Simulation summary

a-GaZnO (Ga:Zn = 2:1), O atom (bonded to 2 Ga and 1 Zn; 3.29 Å from the defect) at an O vacancy holding two H (charge 0; as two H on metals; the missing O was bonded to 3 Ga; nearest metals Ga at 1.8 Å, Ga at 2.1 Å, Ga at 2.2 Å, Zn at 3.4 Å and Ga at 3.5 Å) by DFT-r2SCAN (remark: such values missed their lab check; a learned potential made the glass) -> electric quadrupole coupling constant C_Q of the O-17 nucleus 5.29 MHz, electric-field-gradient (EFG) asymmetry η 0.49
a-InZnO (In:Zn = 5:1), O atom (bonded to 4 In at 2.12 to 2.40 Å), no defects, quench #7 by HSE06 on r2SCAN geometries (remark: such values missed their lab check; a learned potential made the glass) -> electric quadrupole coupling constant C_Q of the O-17 nucleus 2.82 MHz
a-InGaO (In:Ga = 1:5), Ga atom (neighbours O at 1.87, 1.90, 1.96 and 1.98 Å; H at 1.61 Å; nearest metal Ga at 2.75 Å; 1.61 Å from the defect) at an O vacancy with two H 3.9 and 4.1 Å away (charge 0; as two H on metals; the missing O was bonded to 3 Ga; the metals nearest to the vacant site are Ga at 2.1 Å, Ga at 2.1 Å, Ga at 2.8 Å, Ga at 2.9 Å and Ga at 2.9 Å) by HSE06 on r2SCAN geometries (remark: such values missed their lab check; a learned potential made the glass; includes a lasting rearrangement of the glass) -> nuclear quadrupole coupling constant C_Q of ⁷¹Ga -27.1 MHz, electric-field-gradient (EFG) asymmetry η 0.50
β-silicon nitride, Si-on-N antisite adjacent to a Ge-on-Si substitution, lowest formation energy configuration for each q by DD-r2SCAN (remark: not checked against measurements) -> minimum eigenvalue of the elastic dipole tensor P(q = -1), electron chemical potential at the VBM (positive for a defect that expands the host) 3.9 eV, intermediate principal value of the elastic dipole tensor (positive = expansive) for charge state -1, Fermi level at the VBM 25.5 eV, most positive principal value of the elastic dipole tensor for charge state -1, Fermi level pinned at the VBM (positive for an expansive defect) 34.2 eV
aqueous oxidation of the Ge-Ge bond of GeH-Ge at a corner of a ten-atom cage cut from germanium and capped with H, as on a (111) face (a cluster model of germanium) by HO2⁻, microsolvated by 3 additional H2O, c(etchant) = 1 mol/L, oxidation in multiple steps by ωB97M-V/C-PCM//B3LYP-D4 (remark: this method missed its lab check; ωB97M-V's barriers for Ge and SiGe are far above those from measured etch rates) -> Gibbs free energy barrier at 25 °C (largest rise from the reactants or any preceding minimum) 107.9 kJ/mol, log10 of the Eyring rate constant per bond (s⁻¹) at 25 °C and 1 M etchant -6.1
HBr/GaN(101̄0) (4.1 molecules nm⁻² adsorbed on the clean surface), 0.99 nm² surface cell by r2SCAN+rVV10 (remark: from a provisional projection) -> average H–N ICOHP of added H bonded to 1 N -8.60 eV, mean ICOBI per H–N bond, added H with 1 N neighbors 0.83
2-atom Mo cluster on θ-TaN(0001) with a full layer of NH in the sites of the next N by DFT-PBEsol (remark: an idealized termination; the same calculation in r2SCAN+rVV10 missed its lab check; reactions weren't searched for, so a lower one may exist) -> ΔE (surface-bond-breaking vs lowest-energy intact configuration) -2.88 eV
Pbcn-phase Hf₀.₅Zr₀.₅O₂ with Ca and Ta substituting 3.12% and 6.25% of the cations, respectively, unstressed, disorder represented by a single Zr₁₅Hf₁₄Ta₂CaO₆₄ quasirandom cell by HSE06 on r2SCAN+rVV10 geometries (remark: not checked against measurements) -> total energy difference with respect to the polar Pca2_1 polymorph 13.1 meV per formula unit
reaction Ru(acac)2* → Ru(acac)* + acac* on Al-terminated RuAl(100) precovered with 7.4 Al per nm², 1.61 nm² cell, acac: acetylacetonate by rev-vdW-DF2 (remark: this method puts whole depositions too far uphill; the surface itself rearranges) -> reaction energy relative to isolated adsorbed species, without coadsorbate interactions -0.82 eV
alpha-Al2O3 (space group R-3c), Cl on O's site next to N on O's site, charge +1, spin 1/2, about C1 symmetry, nucleus: Cl with 4 Al at 2.15 to 2.32 Å, part of the defect, 2.61 Å from the atom with the most spin by DFT-HSE06 (remark: the isotropic part lacks core polarization; in a test radical the isotropic part was over 25% off the all-electron value) -> ³⁵Cl principal hyperfine coupling constant of smallest magnitude 24.7 MHz, ³⁵Cl HFC tensor principal component (intermediate in magnitude) 24.9 MHz, chlorine-35 hyperfine interaction principal value of greatest magnitude 56.0 MHz
shorted Hf₀.₅Zr₀.₅O₂-based FeCAP (Pca21 phase, (111) orientation) with Ir(111) electrodes, 6 cation planes thick, ordered alloy, fcc Ir strained to fit the film, abrupt single-domain model, polarization counted from cubic fluorite, with 1/2 O added for each outermost cation at its top interface, polarized toward the top interface by RPBE on r2SCAN+rVV10 geometries (remark: not checked against measurements) -> out-of-plane electric field Ez inside the film (negative if antiparallel to P) 2.7 MV/cm
amorphous oxide with a metal composition of In:Ga:Zn = 1:2:1, In atom (bonded to 5 O at 2.11 to 2.34 Å), no defects, quench #6 by HSE06 on r2SCAN geometries (remark: such values missed their lab check, which had only other elements; a learned potential made the glass) -> ¹¹⁵In NMR quadrupolar coupling parameter C_Q 212 MHz